Within PET-MAD-S 1.6 (machine-learned potential), CuPt-ordered In₀.₅Al₀.₅P is found to have a bulk modulus K of 71 GPa. Within MACE-MPA-0 (machine-learned potential), NiCo2Sn2 (P3m1) is found to have a bulk modulus K of 128 GPa. Within Stillinger-Weber (force field), ordered Hg₀.₅Zn₀.₅S (P3m1) is found to have a bulk modulus K of 87 GPa. Ta (tantalum metal) (Im-3m) was studied in DFT (PBE), where its bulk modulus K equals 194 GPa. When it is measured, the bulk modulus is 193 GPa.